At the DFT (PBEsol) level, Al,Nb co-doped antipolar orthorhombic Pbca HfO2 with 6.25% Al and 6.25% Nb on the cation sites (clamped to the polar phase's (001) plane at 0% biaxial strain, in its own lowest orientation, one quasi-random Hf28Al2Nb2O64 cell) (remark: not checked against measurements) shows a film energy relative to the polar orthorhombic phase (Pca2_1) film of 7.8 meV per formula unit.
At the DFT (PBEsol) level, polar Pca2₁ HfO2 containing La on 6.25% of cation sites together with compensating O-site vacancies on 1.56% of O sites (clamped to the polar phase's (001) plane at -1% biaxial strain, in its own lowest orientation, one quasi-random Hf30La2O63 cell) (remark: not checked against measurements) shows a film energy relative to the polar orthorhombic phase (Pca2_1) film of 0.0 meV per formula unit.
At the r2SCAN meta-GGA level, the tetragonal (P42/nmc) phase of Hf0.5Zr0.5O2 doped with Lu on 6.25% of cation sites, with 1.56% of the O sites vacant for charge compensation (clamped to the polar phase's (111) plane at 0% biaxial strain, in its own lowest orientation, one quasi-random Hf15Zr15Lu2O63 cell) (remark: the same calculation in r2SCAN+rVV10 missed its lab check) shows a film energy relative to the polar orthorhombic phase (Pca2_1) film of 31.1 meV per formula unit.
According to r2SCAN+rVV10, P21/c ZrO2 with 3.12% of the cations replaced by Be, charge-balanced by O vacancies at 1.56% site concentration (clamped to the polar phase's (001) plane at +2% biaxial strain, in its own lowest orientation, one quasi-random Zr31BeO63 cell) (remark: not checked against measurements) has a film energy relative to the polar orthorhombic phase (Pca2_1) film of -71.2 meV per formula unit.